Relaxed structures from a DFT study of S on O's site near the interface of amorphous HfO2 on monolayer MoS2

They can include metastable forms and reference structures, such as a clean host or a free molecule. Learned potentials proposed many of the starting structures, and made any amorphous part.

A periodic cell (H8Hf46Mo16O95S33), relaxed in r2SCAN+rVV10:
198
Lattice="12.6898 0 0 0 10.9897 0 0 0 19.6023" pbc="T T T"
S 1.125 1.027 1.542
S 4.295 1.02 1.535
S 7.476 1.033 1.542
S 2.701 3.763 1.538
S 5.88 3.776 1.516
S 9.076 3.785 1.54
S 12.239 3.779 1.528
S 1.126 6.536 1.524
S 4.281 6.532 1.537
S 7.476 6.526 1.548
S 10.644 6.544 1.532
S 2.715 9.279 1.537
S 12.227 9.27 1.548
S 10.646 1.022 1.57
S 5.886 9.262 1.565
S 9.041 9.291 1.601
Mo 2.71 0.115 3.103
Mo 5.882 0.113 3.102
Mo 9.045 0.128 3.133
Mo 12.243 0.107 3.108
Mo 1.127 2.858 3.106
Mo 4.302 2.857 3.086
Mo 7.471 2.872 3.082
Mo 10.658 2.882 3.1
Mo 2.71 5.606 3.082
Mo 5.883 5.604 3.078
Mo 9.06 5.617 3.094
Mo 12.236 5.62 3.081
Mo 7.456 8.348 3.126
Mo 1.13 8.358 3.095
Mo 4.295 8.356 3.106
Mo 10.652 8.36 3.106
S 2.728 3.784 4.646
S 5.886 3.78 4.633
S 9.056 3.791 4.647
S 12.243 3.811 4.64
S 1.137 6.523 4.645
S 4.302 6.51 4.635
S 10.647 6.522 4.649
S 12.246 9.266 4.649
S 1.126 1.026 4.663
S 4.298 1.032 4.655
S 7.448 1.054 4.665
S 10.653 1.056 4.665
S 7.465 6.507 4.65
S 2.711 9.268 4.661
S 5.872 9.272 4.678
S 9.052 9.257 4.663
H 9.035 10.153 6.685
H 11.319 7.472 6.969
H 9.062 3.402 7.11
O 2.546 2.034 7.16
O 12.15 2.606 7.328
O 12.204 7.546 7.35
O 12.028 10.713 7.277
H 6.37 5.471 7.449
O 9.257 10.816 7.352
Hf 10.824 1.214 7.53
O 1.69 4.796 7.562
O 6.734 6.364 7.591
O 3.732 6.704 7.576
O 5.433 3.945 7.773
O 4.41 9.857 7.795
O 9.008 2.859 7.918
O 2.001 9.82 7.956
Hf 3.697 4.814 8.211
Hf 3.189 0.552 8.29
O 5.262 1.159 8.264
Hf 1.149 2.883 8.282
O 11.129 5.012 8.323
O 7.634 9.07 8.446
Hf 0.067 9.316 8.402
Hf 0.198 5.867 8.495
Hf 3.36 8.28 8.62
Hf 6.676 2.651 8.661
Hf 6.059 10.29 8.857
O 1.403 7.535 9.005
Hf 7.271 7.159 9.249
O 7.607 0.749 9.266
O 1.168 1.165 9.285
O 10.565 0.778 9.447
O 9.175 6.473 9.359
O 10.781 8.908 9.374
Hf 9.186 10.139 9.398
O 3.109 3.256 9.503
O 7.56 4.429 9.572
Hf 9.679 4.428 9.56
O 5.368 8.168 9.572
O 0.788 4.303 9.913
O 3.736 5.65 10.083
O 3.297 0.186 10.288
O 12.247 6.602 10.347
O 0.565 9.717 10.347
O 6.058 2.603 10.549
O 11.232 3.224 10.481
Hf 10.271 7.392 10.849
O 3.127 8.309 10.76
O 8.512 8.621 10.8
O 5.94 10.64 10.801
O 8.691 2.717 11.042
O 6.585 6.296 11.063
Hf 1.013 7.903 11.126
Hf 1.271 0.555 11.169
O 9.022 0.014 11.342
Hf 10.442 1.637 11.338
Hf 2.906 4.101 11.324
O 10.325 5.376 11.321
Hf 4.683 6.996 11.299
Hf 7.232 1.153 11.438
Hf 12.264 4.714 11.531
Hf 6.92 4.255 11.553
O 1.527 5.661 11.912
Hf 4.181 10.274 11.872
O 1.975 2.331 12.027
O 11.739 8.309 12.029
O 12.155 0.787 12.227
O 4.903 4.396 12.199
O 5.347 8.651 12.406
O 2.22 10.335 12.459
Hf 8.352 9.387 12.738
O 9.4 7.487 12.884
O 4.726 0.737 13.022
O 8.308 4.81 13.026
O 1.533 7.994 13.036
O 7.011 2.577 13.072
O 12.527 3.598 13.124
O 7.288 0.02 13.208
O 3.84 6.649 13.162
O 9.963 1.833 13.373
O 2.754 4.207 13.619
O 10.001 9.905 13.682
O 12.254 6.304 13.846
Hf 11.203 8.11 13.898
Hf 1.376 2.719 14.041
Hf 1.805 6.187 13.993
Hf 11.281 0.462 14.209
O 6.122 6.039 14.162
O 7.267 8.391 14.237
Hf 8.687 3.21 14.289
Hf 5.189 7.877 14.287
Hf 1.743 9.588 14.316
Hf 6.052 1.094 14.434
Hf 4.652 4.655 14.351
Hf 8.164 6.449 14.366
O 12.361 9.698 14.541
O 1.79 0.702 14.566
O 3.747 9.284 14.646
O 4.88 2.699 15.038
O 10.068 6.748 15.217
O 12.528 1.861 15.337
O 10.427 3.69 15.449
O 0.869 4.782 15.397
O 1.394 7.669 15.404
O 7.987 4.689 15.532
O 3.454 5.955 15.47
O 7.71 1.96 15.608
Hf 11.58 5.398 15.628
O 5.895 10.561 15.718
O 10.45 0.683 15.991
O 2.336 2.828 16.051
O 5.349 8.04 16.325
O 9.243 9.241 16.328
O 7.818 7.074 16.381
O 1.957 9.866 16.402
O 5.339 4.673 16.539
Hf 1.492 0.898 16.624
Hf 4.043 9.737 16.723
Hf 7.142 9.139 16.77
Hf 11.305 2.476 16.939
O 11.843 7.151 16.913
Hf 4.314 2.729 17.014
O 3.466 0.773 17.17
Hf 1.328 4.173 17.306
Hf 7.208 5.278 17.311
Hf 1.063 8.05 17.261
O 11.936 4.423 17.398
Hf 3.861 6.188 17.43
Hf 9.797 7.551 17.368
Hf 7.729 1.866 17.615
O 3.171 8.133 17.736
Hf 10.012 10.596 17.683
O 0.516 2.335 17.841
O 1.713 6.15 17.797
O 5.783 1.825 17.919
O 7.982 10.832 17.877
O 3.308 4.202 18.048
O 9.846 1.757 18.147
O 9.246 5.707 18.067
S 12.611 10.434 18.075
O 5.526 9.805 18.179
O 7.693 3.694 18.314
O 5.694 6.286 18.481
O 7.776 8.132 18.485
H 5.71 10.711 18.475
H 9.626 5.03 18.634
O 10.317 8.888 18.67
H 6.046 7.124 18.83
H 7.938 8.705 19.245

A periodic cell (H8Hf46Mo16O95S33, charge +3, net moment 1 μB), relaxed in r2SCAN+rVV10:
198
Lattice="12.6898 0 0 0 10.9897 0 0 0 19.6023" pbc="T T T"
S 5.85 4.013 1.533
S 4.249 6.773 1.548
S 7.448 6.78 1.544
S 1.083 1.266 1.591
S 4.253 1.262 1.557
S 7.446 1.275 1.561
S 10.611 1.282 1.625
S 2.664 4.001 1.568
S 9.05 4.016 1.58
S 12.206 4.015 1.579
S 1.095 6.768 1.554
S 10.624 6.755 1.582
S 2.675 9.52 1.563
S 5.846 9.524 1.579
S 12.207 9.5 1.623
S 9.002 9.558 1.615
Mo 2.676 0.353 3.133
Mo 5.846 0.363 3.121
Mo 1.095 3.099 3.148
Mo 4.27 3.098 3.105
Mo 7.435 3.112 3.105
Mo 2.685 5.844 3.106
Mo 5.855 5.853 3.082
Mo 9.017 5.857 3.117
Mo 12.214 5.853 3.129
Mo 1.11 8.582 3.132
Mo 4.264 8.599 3.116
Mo 7.421 8.596 3.122
Mo 10.606 8.59 3.136
Mo 12.203 0.347 3.157
Mo 9.009 0.374 3.165
Mo 10.625 3.124 3.158
S 5.852 4.034 4.646
S 4.282 6.758 4.647
S 1.095 1.258 4.7
S 4.269 1.275 4.677
S 7.407 1.298 4.694
S 10.605 1.284 4.714
S 2.711 4.023 4.675
S 9.007 4.038 4.684
S 12.216 4.047 4.698
S 1.125 6.751 4.684
S 7.423 6.764 4.657
S 10.6 6.755 4.678
S 2.692 9.504 4.688
S 5.843 9.515 4.686
S 9.004 9.489 4.669
S 12.211 9.482 4.678
H 9.023 10.147 6.696
H 11.302 7.464 6.908
H 9.034 3.377 7.1
O 2.533 2.055 7.162
O 12.078 2.613 7.309
O 12.172 7.548 7.323
O 11.952 10.732 7.265
H 6.326 5.404 7.405
O 9.207 10.803 7.383
O 1.641 4.786 7.542
Hf 10.748 1.233 7.553
O 6.728 6.281 7.55
O 3.696 6.644 7.589
O 5.39 3.897 7.776
O 4.363 9.838 7.78
O 8.988 2.822 7.902
O 1.954 9.818 7.931
O 5.237 1.117 8.24
Hf 3.643 4.749 8.199
Hf 3.153 0.557 8.271
Hf 1.078 2.874 8.253
O 11.079 5.017 8.291
Hf 0.012 9.325 8.335
Hf 0.164 5.858 8.472
O 7.627 9.004 8.457
Hf 6.645 2.605 8.62
Hf 3.306 8.261 8.558
Hf 6.038 10.238 8.802
O 1.356 7.533 8.999
O 1.079 1.148 9.246
Hf 7.256 7.084 9.197
O 7.573 0.69 9.279
O 9.157 6.435 9.356
O 10.756 8.851 9.369
Hf 9.167 10.082 9.403
O 10.511 0.746 9.48
O 3.04 3.205 9.515
Hf 9.679 4.4 9.527
O 5.35 8.113 9.516
O 7.564 4.365 9.551
O 0.655 4.283 9.822
O 3.732 5.57 10.101
O 3.197 0.226 10.29
O 0.481 9.731 10.303
O 12.256 6.567 10.391
O 6.033 2.55 10.515
O 11.181 3.175 10.531
O 3.109 8.327 10.699
O 5.828 10.594 10.742
Hf 10.251 7.348 10.836
O 8.505 8.547 10.842
O 6.559 6.221 11.03
Hf 1.199 0.541 11.117
O 8.623 2.652 11.11
Hf 0.967 7.963 11.073
Hf 4.688 6.993 11.194
Hf 2.992 4.018 11.345
O 10.312 5.34 11.307
Hf 7.169 1.059 11.394
Hf 10.365 1.583 11.359
O 8.971 10.924 11.363
Hf 6.932 4.176 11.513
Hf 12.261 4.688 11.499
Hf 4.085 10.203 11.793
O 1.552 5.444 11.916
O 1.775 2.356 12.006
O 11.692 8.33 12.028
O 4.942 4.24 12.221
O 12.1 0.757 12.275
O 5.288 8.603 12.415
O 2.115 10.262 12.419
Hf 8.34 9.314 12.756
O 4.548 0.627 13.041
O 3.839 6.519 13.049
O 9.383 7.392 12.967
O 1.567 7.905 12.968
O 6.898 2.444 13.072
O 8.292 4.697 13.061
O 7.166 10.878 13.162
O 12.288 3.618 13.3
O 9.837 1.64 13.411
O 2.811 4.051 13.623
O 12.253 6.195 13.588
O 9.966 9.805 13.75
Hf 1.882 6.109 13.904
Hf 11.224 7.989 13.879
Hf 1.337 2.644 14.011
O 6.143 5.948 14.143
Hf 11.26 0.361 14.181
Hf 5.104 7.728 14.235
Hf 8.532 3.024 14.288
Hf 4.687 4.513 14.313
O 7.259 8.321 14.328
Hf 1.705 9.493 14.28
Hf 5.928 0.974 14.371
Hf 8.156 6.307 14.385
O 1.756 0.627 14.548
O 12.353 9.597 14.51
O 3.668 9.134 14.728
Hf 11.611 4.783 14.97
O 4.858 2.6 15.067
O 0.95 4.663 15.249
O 10.214 6.387 15.227
O 12.497 1.841 15.312
O 1.341 7.544 15.32
O 10.252 3.306 15.395
O 3.531 5.917 15.389
O 7.578 1.809 15.636
O 7.967 4.593 15.57
O 5.834 10.433 15.684
O 2.311 2.717 16.034
O 10.723 0.383 16.14
O 5.366 7.896 16.234
O 9.309 9.004 16.378
O 7.856 6.996 16.507
Hf 7.132 9.031 16.488
O 1.837 9.779 16.452
Hf 1.523 0.861 16.578
O 5.322 4.563 16.579
Hf 4.056 9.589 16.736
Hf 11.211 2.329 16.957
Hf 4.288 2.635 17.036
O 11.859 4.345 17.018
O 3.476 0.64 17.102
O 11.897 7.44 17.106
Hf 1.238 4.082 17.209
Hf 9.955 7.228 17.178
Hf 1.129 7.869 17.212
Hf 7.179 5.167 17.352
Hf 3.87 6.028 17.39
Hf 7.593 1.74 17.642
O 1.709 6.002 17.707
O 3.221 7.995 17.713
Hf 9.874 10.479 17.709
O 7.88 10.639 17.73
O 0.434 2.231 17.801
O 5.681 1.748 18.037
O 3.235 4.089 18.003
O 9.668 1.595 18.07
O 5.707 9.33 18.105
O 7.699 3.58 18.291
O 9.09 5.78 18.32
O 5.675 6.242 18.467
S 0.45 10.322 18.536
O 10.064 8.64 18.724
H 5.963 10.052 18.694
O 11.7 10.922 18.705
H 9.418 5.122 18.946
H 5.805 7.107 18.885
H 10.633 8.501 19.492

A periodic cell (H8Hf46Mo16O95S33, charge +2), relaxed in r2SCAN+rVV10:
198
Lattice="12.6898 0 0 0 10.9897 0 0 0 19.6023" pbc="T T T"
S 7.696 1.704 1.521
S 6.118 4.435 1.549
S 1.389 7.183 1.544
S 7.688 7.166 1.52
S 10.909 7.168 1.517
S 2.97 9.957 1.536
S 6.112 9.962 1.538
S 9.314 9.978 1.499
S 1.372 1.718 1.561
S 4.522 1.71 1.551
S 10.903 1.722 1.563
S 9.316 4.424 1.552
S 12.484 4.434 1.564
S 2.956 4.452 1.583
S 4.525 7.202 1.564
S 12.519 9.988 1.579
Mo 7.71 9.021 3.046
Mo 10.903 9.02 3.043
Mo 2.951 0.791 3.115
Mo 6.12 0.79 3.096
Mo 9.289 0.792 3.076
Mo 12.479 0.801 3.125
Mo 1.374 3.534 3.138
Mo 4.546 3.528 3.12
Mo 7.712 3.53 3.093
Mo 10.89 3.537 3.135
Mo 2.964 6.282 3.13
Mo 6.122 6.276 3.098
Mo 9.293 6.273 3.075
Mo 12.485 6.278 3.1
Mo 1.399 9.019 3.09
Mo 4.547 9.036 3.103
S 7.716 7.21 4.63
S 10.867 7.204 4.606
S 6.151 9.938 4.647
S 9.306 9.91 4.559
S 12.488 9.911 4.615
S 1.358 1.694 4.669
S 4.545 1.694 4.674
S 7.704 1.698 4.651
S 10.844 1.674 4.677
S 2.98 4.448 4.695
S 6.139 4.453 4.658
S 9.285 4.462 4.664
S 12.472 4.467 4.686
S 1.377 7.199 4.671
S 4.561 7.209 4.669
S 2.963 9.944 4.666
H 8.996 10.069 6.684
H 11.246 7.306 6.927
H 9.006 3.262 7.14
O 2.494 1.882 7.205
O 12.057 2.472 7.346
O 11.84 10.549 7.296
H 6.279 5.269 7.369
O 12.108 7.366 7.361
O 9.111 10.728 7.379
O 6.679 6.144 7.514
O 3.635 6.476 7.541
Hf 10.706 1.11 7.587
O 1.567 4.611 7.574
O 5.314 3.724 7.739
O 4.28 9.642 7.787
O 8.946 2.677 7.916
O 1.869 9.612 7.928
O 5.141 0.934 8.241
Hf 3.576 4.593 8.176
Hf 3.066 0.345 8.281
Hf 1.048 2.7 8.316
O 10.988 4.826 8.338
O 7.536 8.861 8.419
Hf 12.621 9.149 8.372
Hf 0.072 5.665 8.505
Hf 6.546 2.435 8.628
Hf 3.228 8.056 8.572
Hf 5.946 10.072 8.813
O 1.287 7.33 9.017
Hf 7.157 6.943 9.189
O 7.475 0.542 9.273
O 1.001 0.946 9.26
O 9.048 6.256 9.359
O 10.652 8.706 9.362
Hf 9.068 9.95 9.388
O 10.437 0.603 9.489
O 2.977 3.054 9.521
O 7.452 4.187 9.55
O 5.261 7.938 9.527
Hf 9.57 4.23 9.574
O 0.611 4.102 9.898
O 3.617 5.441 10.07
O 3.123 0.043 10.294
O 0.412 9.53 10.333
O 12.141 6.391 10.378
O 5.919 2.38 10.515
O 11.093 3.02 10.57
O 3.025 8.149 10.718
Hf 10.137 7.195 10.82
O 8.381 8.409 10.786
O 5.764 10.415 10.757
O 6.463 6.063 11.022
O 8.53 2.494 11.103
Hf 0.888 7.737 11.099
Hf 1.115 0.358 11.15
Hf 4.582 6.805 11.235
Hf 2.82 3.891 11.328
O 10.211 5.191 11.334
O 8.864 10.776 11.343
Hf 7.066 0.913 11.414
Hf 10.272 1.422 11.379
Hf 6.794 4.017 11.516
Hf 12.143 4.527 11.563
Hf 4.006 10.035 11.809
O 1.427 5.375 11.911
O 1.672 2.194 12.017
O 11.594 8.118 12.016
O 4.793 4.12 12.197
O 12.009 0.584 12.267
O 5.188 8.434 12.431
O 2.05 10.11 12.449
Hf 8.205 9.148 12.721
O 9.229 7.252 12.884
O 4.505 0.457 13.041
O 8.159 4.544 13.017
O 1.462 7.761 12.995
O 6.803 2.303 13.077
O 3.701 6.388 13.077
O 7.099 10.741 13.179
O 12.235 3.512 13.346
O 9.771 1.508 13.421
O 2.67 3.917 13.616
O 12.178 6.066 13.696
O 9.857 9.658 13.651
Hf 1.743 5.947 13.941
Hf 11.061 7.818 13.852
Hf 1.204 2.505 14.04
O 5.975 5.783 14.133
Hf 11.158 0.168 14.179
Hf 8.469 2.898 14.281
Hf 4.556 4.336 14.325
Hf 7.994 6.156 14.328
Hf 4.973 7.579 14.27
O 7.118 8.146 14.304
Hf 1.59 9.33 14.312
Hf 5.859 0.792 14.411
O 12.229 9.4 14.463
O 1.658 0.453 14.556
O 3.545 8.988 14.784
O 4.75 2.414 15.069
O 9.946 6.229 15.083
Hf 11.516 4.793 15.241
O 12.387 1.636 15.303
O 1.31 7.401 15.349
O 0.865 4.478 15.351
O 3.406 5.716 15.411
O 10.166 3.224 15.464
O 7.795 4.425 15.513
O 7.542 1.64 15.615
O 5.737 10.23 15.685
O 10.61 0.182 16.123
O 2.214 2.511 16.066
O 9.194 8.84 16.18
O 5.227 7.7 16.274
O 7.756 6.815 16.482
Hf 7.053 8.838 16.511
O 1.596 9.608 16.529
Hf 1.415 0.638 16.569
O 5.218 4.376 16.589
O 11.833 6.456 16.595
Hf 3.91 9.376 16.796
Hf 11.12 2.088 16.947
Hf 4.208 2.438 17.044
Hf 9.935 7.108 17.034
O 3.373 0.431 17.143
O 11.807 3.995 17.211
Hf 0.825 7.633 17.186
Hf 1.153 3.843 17.287
Hf 7.108 4.994 17.322
O 11.542 8.744 17.306
Hf 3.73 5.857 17.398
Hf 7.589 1.537 17.618
O 7.831 10.454 17.635
O 2.99 7.796 17.695
Hf 9.841 10.161 17.686
O 0.332 1.849 17.831
O 1.569 5.788 17.753
O 5.668 1.566 17.981
O 3.153 3.88 18.042
O 9.144 5.546 18.099
O 5.586 9.159 18.136
O 9.682 1.263 18.151
O 7.727 3.399 18.22
O 5.566 6.047 18.469
H 9.572 4.835 18.589
O 9.181 8.289 18.594
H 5.836 9.895 18.712
S 12.125 9.477 18.846
H 5.703 6.921 18.866
H 9.069 7.978 19.496

A periodic cell (H8Hf46Mo16O95S33, charge +1, net moment 1 μB), relaxed in r2SCAN+rVV10:
198
Lattice="12.6898 0 0 0 10.9897 0 0 0 19.6023" pbc="T T T"
S 7.585 1.388 1.546
S 5.994 4.124 1.536
S 1.25 6.871 1.548
S 7.589 6.886 1.522
S 2.826 9.638 1.548
S 1.236 1.382 1.583
S 4.398 1.385 1.556
S 10.773 1.39 1.61
S 2.814 4.114 1.579
S 9.198 4.115 1.571
S 12.363 4.115 1.579
S 10.78 6.848 1.569
S 4.393 6.892 1.55
S 5.989 9.648 1.562
S 12.355 9.609 1.573
S 9.165 9.681 1.586
Mo 12.353 0.441 3.135
Mo 2.825 0.468 3.124
Mo 5.99 0.478 3.11
Mo 9.156 0.49 3.138
Mo 4.417 3.215 3.11
Mo 7.582 3.223 3.095
Mo 2.834 5.957 3.109
Mo 6.002 5.968 3.075
Mo 9.157 5.959 3.096
Mo 12.373 5.955 3.119
Mo 1.256 8.694 3.107
Mo 4.412 8.721 3.103
Mo 7.565 8.707 3.087
Mo 10.771 8.7 3.102
Mo 1.247 3.205 3.151
Mo 10.77 3.23 3.15
S 6.006 4.152 4.64
S 4.434 6.882 4.639
S 7.575 6.885 4.634
S 10.746 6.867 4.643
S 9.159 9.595 4.62
S 1.235 1.357 4.682
S 4.416 1.387 4.671
S 7.557 1.407 4.675
S 10.748 1.377 4.697
S 2.861 4.137 4.683
S 9.154 4.146 4.671
S 12.36 4.151 4.694
S 1.271 6.871 4.672
S 2.835 9.617 4.668
S 6 9.629 4.664
S 12.363 9.582 4.65
H 9.039 10.13 6.657
H 11.398 7.436 6.819
H 9.04 3.367 7.115
O 2.557 2.041 7.213
O 12.097 2.583 7.348
O 11.964 10.688 7.297
H 6.34 5.382 7.378
O 12.205 7.511 7.351
O 9.213 10.764 7.369
Hf 10.761 1.2 7.518
O 6.742 6.251 7.55
O 1.632 4.749 7.583
O 3.696 6.599 7.595
O 5.388 3.852 7.779
O 4.36 9.787 7.797
O 8.988 2.801 7.909
O 1.957 9.768 7.962
O 5.237 1.07 8.244
Hf 3.643 4.707 8.2
Hf 3.158 0.509 8.287
Hf 1.09 2.838 8.3
O 11.082 4.959 8.346
O 7.627 8.956 8.45
Hf 0.02 9.285 8.377
Hf 0.155 5.817 8.508
Hf 6.648 2.565 8.618
Hf 3.305 8.208 8.582
Hf 6.042 10.191 8.801
O 1.359 7.484 9.041
Hf 7.257 7.036 9.211
O 7.569 0.648 9.261
O 1.092 1.1 9.27
O 10.501 0.72 9.448
O 9.158 6.385 9.394
O 10.763 8.821 9.402
Hf 9.167 10.046 9.383
O 3.051 3.182 9.547
O 5.353 8.065 9.527
O 7.542 4.342 9.556
Hf 9.664 4.353 9.574
O 0.686 4.246 9.889
O 3.719 5.556 10.103
O 3.219 0.194 10.303
O 12.237 6.524 10.411
O 0.496 9.684 10.35
O 6.026 2.501 10.51
O 11.197 3.147 10.565
O 3.115 8.3 10.721
O 5.848 10.541 10.744
O 8.49 8.512 10.824
Hf 10.25 7.317 10.875
O 6.551 6.186 11.049
O 8.628 2.617 11.057
Hf 0.961 7.901 11.121
Hf 1.214 0.512 11.15
Hf 4.681 6.959 11.22
Hf 10.368 1.535 11.332
O 8.96 10.887 11.336
Hf 7.168 1.024 11.394
Hf 2.945 4.021 11.356
O 10.314 5.304 11.353
Hf 6.896 4.132 11.519
Hf 12.252 4.652 11.555
Hf 4.101 10.173 11.811
O 1.524 5.484 11.936
O 1.758 2.346 12.043
O 11.694 8.252 12.089
O 12.102 0.728 12.243
O 4.91 4.206 12.224
O 5.298 8.569 12.434
O 2.148 10.27 12.456
Hf 8.319 9.273 12.735
O 9.353 7.371 12.946
O 4.604 0.61 13.024
O 8.267 4.652 13.024
O 1.59 7.917 12.996
O 6.922 2.409 13.062
O 3.816 6.507 13.059
O 7.186 10.851 13.163
O 9.858 1.637 13.363
O 12.308 3.638 13.382
O 2.786 4.056 13.637
O 12.286 6.221 13.7
O 9.971 9.787 13.662
Hf 1.859 6.109 13.945
Hf 11.169 7.954 13.957
Hf 1.338 2.642 14.069
O 6.099 5.912 14.127
Hf 11.246 0.322 14.16
Hf 8.575 2.994 14.288
Hf 4.667 4.477 14.34
Hf 8.113 6.254 14.336
Hf 5.075 7.701 14.263
O 7.247 8.276 14.331
Hf 1.712 9.498 14.321
Hf 5.962 0.937 14.392
O 12.341 9.569 14.529
O 1.79 0.627 14.57
O 3.688 9.152 14.743
O 4.862 2.551 15.07
Hf 11.616 4.83 15.118
O 10.071 6.249 15.116
O 0.97 4.665 15.323
O 1.439 7.575 15.341
O 12.509 1.742 15.365
O 10.277 3.282 15.429
O 3.538 5.908 15.403
O 7.915 4.536 15.524
O 7.632 1.745 15.607
O 5.877 10.377 15.678
O 10.488 0.406 15.996
O 2.33 2.714 16.062
O 9.462 8.869 16.233
O 5.353 7.847 16.262
O 7.861 6.926 16.51
Hf 7.171 8.96 16.485
O 1.831 9.78 16.493
Hf 1.529 0.835 16.611
O 5.323 4.528 16.552
O 11.904 6.962 16.663
Hf 4.051 9.571 16.767
Hf 11.261 2.227 16.982
O 3.501 0.617 17.147
Hf 4.317 2.604 17.052
O 11.863 4.234 17.102
Hf 9.969 7.095 17.101
Hf 1.017 7.879 17.19
Hf 1.27 4.084 17.274
Hf 7.197 5.069 17.336
Hf 3.862 6.051 17.404
Hf 7.694 1.598 17.612
Hf 10.064 10.323 17.627
O 8.032 10.493 17.639
O 3.158 7.993 17.707
O 1.693 6.015 17.763
O 12.163 9.306 17.791
O 0.514 2.262 17.898
O 5.769 1.688 17.961
O 3.274 4.091 18.014
O 9.766 1.427 18.13
O 5.733 9.317 18.091
O 7.803 3.461 18.195
O 9.126 5.645 18.261
S 12.559 10.861 18.308
O 5.692 6.124 18.468
O 9.814 8.429 18.664
H 5.982 10.001 18.727
H 9.461 4.95 18.843
H 5.863 6.855 19.078
H 10.13 8.172 19.543
